DFT results

Crystal & Space group & Case & Functional & Remark & Density of states within about 0.4 eV of the Fermi level [states/eV per atom] \\
\hline
Yb2SnGe2 & P4/mbm & Zn substituting for Ge, 1 in 12 & SG4 & doubtful & 0.392 \\